near-interface C_O plus H in an a-HfO₂/a-In₃GaZn₂O₈ stack, 6.4 Å into the amorphous In3GaZn2O8 from interface 2 by HSE (remark: one site in one model; includes a wider rearrangement of the stack; not checked against measurements) -> binding energy (positive if bound) relative to a free H atom (charge +4 before and after) 0.73 eV
amorphous InGaZnO4 (cooled at 3 K/ps), Ga atom (bonded to 4 O; 2.64 Å from the defect) at interstitial H (charge -1; as H on metal; nearest metals Ga at 1.8 Å, In at 1.9 Å, Ga at 2.6 Å, In at 2.8 Å and Zn at 3.5 Å) by LAK on r2SCAN geometries (remark: such values missed their lab check; a learned potential made the glass; usually not the lowest form at this charge; includes a lasting rearrangement of the glass) -> quadrupole coupling C_Q of ⁷¹Ga -21.1 MHz
cubic rocksalt (B1) ZnO with 8.33% cobalt substitution on the cation sublattice, stress-free, one quasi-random Zn44Co4O48 cell by HSE06 on r2SCAN+rVV10 geometries (remark: not checked against measurements) -> highest filled level relative to the wurtzite phase's (aligned at the anions) -0.24 eV, lowest empty level relative to the wurtzite phase's (aligned at the anions) 0.29 eV
clean rutile TiO₂ (110) surface, ordered monolayer of the sulfonic acid C12H26O3S (R-SO3H → RSO3* + H*, R = dodecyl, H* on a surface anion), 5.23 molecules per nm², 2 per cell by r2SCAN+rVV10 on rev-vdW-DF2 geometries (remark: not checked against measurements; sensitive to the slab's thickness; not every molecule is bonded to the surface; protons moved, so the layer isn't quite the equation's product) -> reaction energy per molecule (from the uncoated surface and the gas, negative if favourable) -2.60 eV
Al₀.₂₅Ga₀.₇₅N/GaN(0001) with the Al₀.₂₅Ga₀.₇₅N coherently strained to the substrate, interstitial H (charge -1; 2.9 Å into the GaN from the interface at the Ga face (0001) of GaN; nearest its centre are H at 0.0 Å, Ga at 1.8 Å and Ga at 1.8 Å) in a stack by PBEsol on HSE06 geometries (remark: atoms' shifts narrowly missed their lab check; one small model of the interface; the alloy is an ordered stand-in) -> initial-state Ga 2p binding-energy shift caused by the defect (mean over 3 atoms 1.8 Å from the defect's centre) -0.65 eV, initial-state N 1s binding-energy shift caused by the defect (mean over 3 atoms 2.3 Å from the defect's centre) -0.49 eV, initial-state N 1s binding-energy shift caused by the defect (mean over 3 atoms 2.4 Å from the defect's centre) -0.72 eV, initial-state Ga 2p binding-energy shift caused by the defect (mean over 3 atoms 2.6 Å from the defect's centre) -0.31 eV, initial-state Ga 2p binding-energy shift caused by the defect (mean over 4 atoms 3.8 Å from the defect's centre) -0.41 eV
x = 1.75 composition of a-SiOₓ modeled by Si₄₀O₇₀, reaction Si-Si + HBr → Si-Br + H-Si of one molecule with one Si-Si bond, at one 2.37 Å bond picked for a low transition state, with the attacked Si bonded to 3 O and 1 Si, and the leaving Si to 3 O and 1 Si at angles of 107°, 110° and 112° to the bond by PBE0-D3(BJ) on r2SCAN+rVV10 geometries (remark: the glass is a bond-switching model) -> calculated gap of the cell at Γ (before the molecule comes) 6.54 eV, calculated gap of the cell at Γ (with the molecule beside it, before it reacts) 6.55 eV, calculated gap of the cell at Γ (at the transition state) 5.95 eV, calculated gap of the cell at Γ (in the product) 6.72 eV
P_Hf at the 180° domain wall on (010) in polar orthorhombic Hf₀.₅Zr₀.₅O₂ (space group Pca2_1), with the tetragonal pattern reversed and the polar layers in register, which is locally Pbca, cations ordered in planes that alternate along c, charge +1, defect at (0, 0, 0) of the non-polar parent's cell, one defect per 53 Å² of wall by r2SCAN on r2SCAN+rVV10 geometries (remark: not checked against measurements; the defect partly reverses its neighbours; uncorrected for its images' field, which can attract the wall) -> binding energy to the wall (positive if they attract) -0.040 eV, size of its energy difference between the two domains 0.001 eV
gas-phase dissociation ScCl2(OtBu) → ScCl(OtBu) + Cl by B2GP-PLYP-D3(BJ)//ωB97X-D3(BJ) (remark: not checked against measurements) -> bond dissociation energy at 0 K 5.28 eV
bare bixbyite In2O3(111), Cl atom (in Cl4Ta; bonded to Ta; one of 2 alike) of reacted TaCl5 (split into Cl4Ta (on In and O) and Cl (on In)), coverage 0.56 per nm² by r2SCAN+rVV10 (remark: other products may be lower) -> bond length Cl-Ta 2.30 Å, height above the adsorbate-free surface's top heavy atom 3.7 Å
reaction MoO₂Cl₂* + SiI₃* → MoO₂Cl* + SiClI₃* on hexagonal MoSi₂(101̄1) with Si termination by r2SCAN+rVV10//rev-vdW-DF2 (remark: this method puts whole depositions too far uphill; the surface itself rearranges; an adsorbate has partly split) -> reaction energy (each species adsorbed separately) 1.07 eV
IrO₂ in No. 136, Re diffusing interstitially by optB86b-vdW on r2SCAN geometries (remark: not checked against measurements) -> migration barrier (along [001]) 0.75 eV, migration barrier (in all three dimensions) 1.42 eV, solution energy at the highest saddle (against bulk Re) 4.96 eV, energy of the true interstitial above the lowest form, where it takes a host atom's site 0.35 eV, migration barrier as a true interstitial, never resting on a host atom's site 0.40 eV
bare GaAs(111)B-(2×2), reaction Zn(C2H5)2(g) → ZnC2H5* + C2H5* (dissociative adsorption) at two atoms of one trimer (bare As and bare As), 1.66 nm² cell by transition-state theory on RPBE//r2SCAN+rVV10 (remark: r2SCAN+rVV10 missed its lab check on barriers) -> log10 of the rate of crossing the barrier in s⁻¹ (from the gas at 1 Torr, per free site, 400 °C) -11.8, log10 of the rate of crossing the barrier in s⁻¹ (from the gas at 1 Torr, per free site, 550 °C) -9.6, log10 of the rate of crossing the barrier in s⁻¹ (from the gas at 1 Torr, per free site, 700 °C) -8.0